Simulation summary

In₄Ga₄SeSTe₆ (No. 6) was studied in vdW-DF-C09 (remark: doubtful: it includes the strain energy of another functional's geometry), where its mixing energy relative to In₂Ga₂SeTe₃ and In₂Ga₂STe₃ in the R3m structure equals 0.628 meV atom⁻¹.